Calculated properties

According to r2SCAN+rVV10, adsorbed OH on a bare monoclinic ZrO$_2$ ($\bar{1}$11) surface (intact molecule, surface coverage 0.75 nm^-2) has a closest bonding distance of adsorbate O to surface Zr of 2.17 Å and a largest change in O-H bond length on adsorption of -0.009 Å.